DFT results

We ran PBEsol on a Li substitutional on Mn in manganese cobalt germanide (MnCo2Ge) (Fm-3m, #225) (1-in-8 replacement) and found that its mean density of states in a window of roughly ±0.4 eV centred on E_F is 0.444 states/eV per atom, its spin polarisation near the Fermi level is 62.29 %, its net μ_spin per cell is 34.02 μ_B and its highest spin moment of any atom is 2.924 μ_B. We ran PBEsol on barium iron carbide (Ba3FeC4) (P-1, #2) and found that its mean density of states in a window of roughly ±0.4 eV centred on E_F is 0.515 states/eV per atom, its spin polarisation near the Fermi level is -38.53 % and its highest spin moment of any atom is 1.292 μ_B. When the neutral H interstitial in Pd-Au-In compound Pd2AuIn (P4/mmm, #123) (supercell size: 32 atoms) is calculated with r2SCAN-L, the mean density of states in a window of roughly ±0.4 eV centred on E_F is 0.213 states/eV per atom. We ran HSE06 on neutral antisite Ti on the Sn sublattice in Ti-Pt-Sn compound TiPt6Sn (P4/mmm, #123) (supercell size: 32 atoms) and found that its mean density of states in a window of roughly ±0.4 eV centred on E_F is 0.261 states/eV per atom. We ran r²SCAN on Zn substituting for Al (site 4 of 5) in TiCuAl5 (R3m) (1 in 20) and found that its mean density of states in a window of roughly ±0.4 eV centred on E_F is 0.549 states/eV per atom. We ran HSE06 on neutral antisite Co on the Al sublattice (8-fold site) in Co-Pt-Ni-Al compound Co2PtNi2Al3 (Cmmm, #65) (supercell size: 32 atoms) and found that its mean density of states in a window of roughly ±0.4 eV centred on E_F is 0.316 states/eV per atom, its spin polarisation near the Fermi level is -16.34 %, its net μ_spin per cell is 16.36 μ_B and its highest spin moment of any atom is 2.225 μ_B. We ran r²SCAN on IrNi7GeSi7 (Pm) and found that its mean density of states in a window of roughly ±0.4 eV centred on E_F is 0.262 states/eV per atom. When neutral antisite Cu on the Ni sublattice (next to 4 Co and 8 Ni) in Co-Ni-Cu compound CoNi6Cu (P4/mmm, #123) (supercell size: 32 atoms) is calculated with PBEsol, the mean density of states in a window of roughly ±0.4 eV centred on E_F is 1.249 states/eV per atom, the spin polarisation near the Fermi level is -61.06 %, the net μ_spin per cell is 20.02 μ_B and the highest spin moment of any atom is 1.754 μ_B.